Simulation summary

hexagonal MoNbS$_{4}$ (P$\bar{6}$m2, no. 187), +1.2% equibiaxial strain in (0001) / GFN1-xTB (tight binding) / density of electronic states g(E) within roughly 0.2 eV on either side of the Fermi level: 0.764 states/eV per atom / strain energy: 2.703 meV per atom / half-trace of the in-plane stress tensor (compression negative): 1.906 GPa
monoclinic ordered Ta$_{0.25}$Nb$_{0.75}$C (C2/m, no. 12), pressure: 4.5 GPa / DFT (PBE) / density of electronic states g(E) within roughly 0.2 eV on either side of the Fermi level: 0.356 states/eV per atom
trigonal PdAgCuBi (P3m1, no. 156) / DFT (PBEsol) / density of electronic states g(E) within roughly 0.2 eV on either side of the Fermi level: 0.394 states/eV per atom / intraband plasma frequency ω$_{p}$ (isotropic average): 6.456 eV / intraband plasma energy for polarisation parallel to the basal plane: 6.286 eV / Drude ħω_p (c-axis component): 6.782 eV / ρ$_{0λ}$ averaged over transport directions: 10.94 10⁻¹⁶ Ω m² / ρ$_{0λ}$ within the basal plane: 11.13 10⁻¹⁶ Ω m²
rhombohedral BaTa$_{3}$O$_{6}$ (R3m, no. 160) / DFT-LDA / density of electronic states g(E) within roughly 0.2 eV on either side of the Fermi level: 0.311 states/eV per atom
Zr2NiZnAl2 (C2/m), -3% biaxial strain in the (001) plane / optB88-vdW / density of electronic states g(E) within roughly 0.2 eV on either side of the Fermi level: 0.643 states/eV per atom
orthorhombic HfZr$_{2}$Cr (Pmmm, no. 47), -1% equibiaxial strain in (010) / DFT (PBEsol) / density of electronic states g(E) within roughly 0.2 eV on either side of the Fermi level: 1.460 states/eV per atom / Fermi velocity averaged over the Fermi surface: 3.299 10⁵ m/s / near-E$_{F}$ spin polarization: -18.07 % / largest local spin magnetic moment μ$_{spin}$: 2.203 μB / strain energy: 1.770 meV per atom / half-trace of the in-plane stress tensor (compression negative): -1.478 GPa
orthorhombic HfSi (Cmmm, no. 65) / revPBE / density of electronic states g(E) within roughly 0.2 eV on either side of the Fermi level: 0.467 states/eV per atom / Fermi velocity averaged over the Fermi surface: 4.994 10⁵ m/s
orthorhombic TiTaO$_{4}$ (Cmmm, no. 65) / r2SCAN meta-GGA / density of electronic states g(E) within roughly 0.2 eV on either side of the Fermi level: 0.445 states/eV per atom / near-E$_{F}$ spin polarization: 72.92 % / largest local spin magnetic moment μ$_{spin}$: 0.523 μB
tetragonal Sc$_{2}$V$_{2}$PtCu (P4/mmm, no. 123) / r2SCAN+rVV10 / density of electronic states g(E) within roughly 0.2 eV on either side of the Fermi level: 0.822 states/eV per atom
Si3GeSn2 (Imm2), +1.6% uniaxial strain along [001], other dimensions held / DFT (PBEsol) / density of electronic states g(E) within roughly 0.2 eV on either side of the Fermi level: 0.106 states/eV per atom / strain energy: 1.973 meV per atom / uniaxial normal stress (compression negative): 1.599 GPa
tetragonal LuIn$_{2}$Ga (P4/mmm, no. 123), under uniaxial strain of +1.6% in the [100] direction, other dimensions fixed / r2SCAN meta-GGA / density of electronic states g(E) within roughly 0.2 eV on either side of the Fermi level: 0.379 states/eV per atom / Fermi velocity averaged over the Fermi surface: 7.754 10⁵ m/s
HfPtSi2 (Pmc21), -1.2% biaxial strain in the (010) plane / r2SCAN meta-GGA / density of electronic states g(E) within roughly 0.2 eV on either side of the Fermi level: 0.449 states/eV per atom / strain energy: 2.734 meV per atom / half-trace of the in-plane stress tensor (compression negative): -2.043 GPa
hexagonal Ir$_{3}$Ga (P6$_{3}$/mmc, no. 194) / LAK / density of electronic states g(E) within roughly 0.2 eV on either side of the Fermi level: 0.781 states/eV per atom
rhombohedral ordered Sn$_{0.125}$Ge$_{0.875}$ (R3, no. 146) / GFN1-xTB (tight binding) / density of electronic states g(E) within roughly 0.2 eV on either side of the Fermi level: 0.348 states/eV per atom
monoclinic SnMoSe$_{4}$ (P2/m, no. 10), lattice fixed to that of SnMoS$_{4}$ / r2SCAN+rVV10 / density of electronic states g(E) within roughly 0.2 eV on either side of the Fermi level: 0.516 states/eV per atom
anti-CdI2-type Ti2O (P-3m1), -1.5% biaxial strain in the (0001) plane / SCAN / density of electronic states g(E) within roughly 0.2 eV on either side of the Fermi level: 0.337 states/eV per atom
tetragonal ordered NaReAs$_{0.5}$P$_{0.5}$ (P4mm, no. 99) / PW91 / density of electronic states g(E) within roughly 0.2 eV on either side of the Fermi level: 0.509 states/eV per atom
orthorhombic MoCoNiSi$_{6}$ (Imm2, no. 44) / DFT (PBEsol) / density of electronic states g(E) within roughly 0.2 eV on either side of the Fermi level: 0.275 states/eV per atom
C54-TiSi$_{2}$, +2.25% equibiaxial strain in (001) / PW91 / density of electronic states g(E) within roughly 0.2 eV on either side of the Fermi level: 0.373 states/eV per atom
RuCoAl2 (P21), +3% biaxial strain in the (100) plane, other dimensions held / DFT-LDA / density of electronic states g(E) within roughly 0.2 eV on either side of the Fermi level: 0.866 states/eV per atom / strain energy: 29.56 meV per atom / half-trace of the in-plane stress tensor (compression negative): 11.77 GPa
trigonal Hf$_{2}$ZrCN$_{2}$ (P$\bar{3}$m1, no. 164) / DFT (PBE) / density of electronic states g(E) within roughly 0.2 eV on either side of the Fermi level: 0.264 states/eV per atom
orthorhombic ordered Hf$_{0.5}$Ti$_{0.5}$Ge (Cmmm, no. 65) / DFT-LDA / density of electronic states g(E) within roughly 0.2 eV on either side of the Fermi level: 0.474 states/eV per atom / Fermi velocity averaged over the Fermi surface: 3.719 10⁵ m/s
rhombohedral CuAlNCl (R3m, no. 160) / PBE+D3(BJ) / density of electronic states g(E) within roughly 0.2 eV on either side of the Fermi level: 0.470 states/eV per atom
Pt5CoSi2Ge (Pm) / DFT (PBEsol) / density of electronic states g(E) within roughly 0.2 eV on either side of the Fermi level: 0.546 states/eV per atom / near-E$_{F}$ spin polarization: -29.29 % / largest local spin magnetic moment μ$_{spin}$: 0.405 μB
rhombohedral Ga$_{4}$C (R$\bar{3}$m, no. 166) / DFT-LDA / density of electronic states g(E) within roughly 0.2 eV on either side of the Fermi level: 0.276 states/eV per atom / energy relative to the P$\bar{4}$3m phase: -102.2 meV per atom
WC-type NbN, -3.6% equibiaxial strain in (10$\bar{1}$0) / revTPSS / density of electronic states g(E) within roughly 0.2 eV on either side of the Fermi level: 0.114 states/eV per atom / strain energy: 70.03 meV per atom / half-trace of the in-plane stress tensor (compression negative): -30.02 GPa
rock-salt SnP (Fm-3m) / DFT-LDA / density of electronic states g(E) within roughly 0.2 eV on either side of the Fermi level: 0.298 states/eV per atom / Fermi velocity averaged over the Fermi surface: 14.77 10⁵ m/s
WC-type MoP, [0001] axis strained uniaxially by -0.8% / r2SCAN meta-GGA / density of electronic states g(E) within roughly 0.2 eV on either side of the Fermi level: 0.388 states/eV per atom / Fermi velocity averaged over the Fermi surface: 6.192 10⁵ m/s / strain energy: 1.237 meV per atom / uniaxial normal stress (compression negative): -3.365 GPa
CrFeBP (Pmn21) / DFT (PBE) / density of electronic states g(E) within roughly 0.2 eV on either side of the Fermi level: 0.606 states/eV per atom / near-E$_{F}$ spin polarization: -35.94 % / largest local spin magnetic moment μ$_{spin}$: 1.185 μB
orthorhombic Ag$_{5}$CuSn$_{2}$ (Pmm2, no. 25), [100] axis strained uniaxially by -4.5% / DFT (PBE) / density of electronic states g(E) within roughly 0.2 eV on either side of the Fermi level: 0.281 states/eV per atom
tetragonal TiCoGa$_{5}$ (P4/mmm, no. 123) / DFT (PBEsol) / density of electronic states g(E) within roughly 0.2 eV on either side of the Fermi level: 0.418 states/eV per atom
WSe3 (P4/nmm) / r2SCAN meta-GGA / density of electronic states g(E) within roughly 0.2 eV on either side of the Fermi level: 0.314 states/eV per atom